Simulation summary

Crystal & Space group & Case & Method & Remark & Electron effective mass m* [m_e] \\
\hline
tetragonal Ba$_{2}$TiSnO$_{6}$ & P4/mmm & at 16 GPa & PBEsol & doubtful & 2.72 \\